Computed values

CsHg2ScCl6 (space group I-4m2) by HSE06 -> computed energy band gap 2.80 eV